When Ba<sub>2</sub>FeTeO<sub>6</sub> (C2/m) is calculated with r2SCAN+U shifted to the HSE06 gap, the refractive index at 589 nm for light polarized at 4° to b is 2.02, the refractive index n for 589 nm light polarised at 36° to the c axis is 2.04 and the refractive index n at 54° from [100] (λ = 589 nm) is 2.06.
We ran r2SCAN+rVV10 on Y<sub>3</sub>ZrSb<sub>5</sub> (P6<sub>3</sub>/mcm) and found that its DOS(E<sub>F</sub>) (with SOC) is 0.36 per eV per atom.
We ran r2SCAN on V<sub>2</sub>Fe (P-3m1) (remark: metallic, and in good metals electrons carry most of the heat) and found that its ratio of bulk to shear moduli (K/G) is 1.46, its v<sub>l</sub> is 5.70 km/s, its transverse acoustic velocity is 3.41 km/s, its average sound velocity is 3.78 km/s, its Debye temperature θ<sub>D</sub> is 482 K and its minimal lattice thermal conductivity (k<sub>min</sub>) is 1.3 W/(m·K).
We ran r2SCAN on Hf4Ni15Sn (P4/mmm) and found that its wavelength of the reflectance dip is 460 nm and its reflectivity at the dip wavelength is 55 %.
When the 119Sn nuclear gamma resonance (NGR) spectrum of Cs<sub>2</sub>BeSnTe<sub>4</sub> (Fddd) is calculated with r2SCAN+rVV10, the Sn Mössbauer isomer shift with respect to CaSnO<sub>3</sub> or SnO<sub>2</sub> is 1.69 mm/s, the Sn Mössbauer ΔE<sub>Q</sub> is -0.09 mm/s, the V<sub>zz</sub> at the Sn nucleus is 1.09 ×10²¹ V/m² and the EFG asymmetry parameter η at the Sn site is 0.47.
When Fe<sub>2</sub>Bi<sub>3</sub> (R-3c) is calculated with r2SCAN, the elastic tensor component C<sub>11</sub> is 85.9 GPa, the elastic tensor component C<sub>12</sub> is 34.2 GPa, the elastic tensor component C<sub>13</sub> is 43.9 GPa, the elastic tensor component C<sub>33</sub> is 95.5 GPa, the elastic tensor component C<sub>44</sub> is 43.6 GPa and the elastic tensor component C<sub>14</sub> is -0.4 GPa.
We ran r2SCAN on YSc3Hf (Pmma) and found that its avg. Bader vol. (Y) is 27.3 Å3, its avg. Bader vol. (Sc) is 19.8 Å3 and its avg. Bader vol. (Hf) is 39.6 Å3.
We ran r2SCAN shifted to the HSE06 gap+SOC on Ca<sub>3</sub>BiP (Pmmn) and found that its a-axis refractive index at 589 nm is 3.35, its refractive index at 589 nm for light polarized along b is 3.82 and its n<sub>c</sub>(589 nm) is 3.81.
We ran r2SCAN on Sc<sub>2</sub>MgPd<sub>2</sub>Zn<sub>2</sub> (C2/m) and found that its ħω_p (intraband, unscreened) is 4.26 eV, its minimum unscreened plasma energy over polarizations is 3.58 eV, its lowest bulk plasmon energy is 12.14 eV, its −Re(ε)/Im(ε) at a wavelength of 633 nm is 0.44, its opaque-surface solar absorptance α<sub>sol</sub> is 38 % and its visible transmittance T<sub>vis</sub> at a film thickness of 10 nm is 33 %.
When ordered Sc<sub>3</sub>PTe<sub>1.5</sub>S<sub>0.5</sub> (C2/m) is calculated with r2SCAN, the nearest-neighbour Sc–P distance is 2.59 Å, the nearest-neighbour Sc–S distance is 2.63 Å and the nearest-neighbour Sc–Te distance is 2.97 Å.
We ran r2SCAN on BaMg2Au2Sn2 (R-3m) and found that its magnitude of the Mg quadrupole coupling constant is 4.59 MHz, its max. NQR freq. (Mg) is 1.38 MHz, its V<sub>zz</sub> at the Sn nucleus is -4.99 ×10²¹ V/m² and its EFG asymmetry parameter η at the Sn site is 0.00.
We ran HSE06 on Fe<sub>2</sub>GaO<sub>2</sub>(BO<sub>3</sub>) (Pbam) and found that its calculated smallest direct band-gap energy E<sub>g</sub>,dir is 2.89 eV.
When La<sub>3</sub>Mg<sub>2</sub>Pt<sub>3</sub> (P6<sub>3</sub>/mcm) is calculated with r2SCAN, the wavelength of the reflectance dip is 440 nm and the reflectivity at the dip wavelength is 39 %.
When EuPd (Cmcm) is calculated with r2SCAN, the (ρλ)_max (worst transport axis) is 61.8 ×10⁻¹⁶ Ω m².
When AuAlTe<sub>2</sub> (P4<sub>2</sub>/m) is calculated with r2SCAN+rVV10, the formation energy is -0.3 eV atom⁻¹.
When TaCoAl<sub>2</sub> (P4/mmm) is calculated with r2SCAN, the formation energy is -0.4 eV atom⁻¹.